We ran r²SCAN on Ga substituting for Au (site 3 of 4) in PdAu9Ag2 (P4/mmm) (1 in 36) and found that its substitution energy is -0.10 eV.
We ran GGA-PBEsol on a neutral V_Sn center (site 1 of 4) in monoclinic Co2La3Sn7 (P2/m) (24-atom cell) and found that its density of electronic states g(E) within roughly 0.4 eV on either side of the Fermi level is 0.661 states/eV per atom.
When a sheet of MgCd2Cl6 (C2/m) (3 layers) is calculated with r2SCAN+D3(BJ), the direction-averaged hole mass mh (harmonic mean) is 2.862 m0.
When As substituting for Si (next to 4 Si) in SiSn (I-4) (1 in 15) is calculated with r²SCAN, the lattice parameter along the a axis is 9.503 angstrom, the cell length c is 6.006 angstrom, the average bond length at the dopant site (4 nearest neighbors) is 2.472 angstrom and the volumetric strain based on volume per atom is 0.907 %.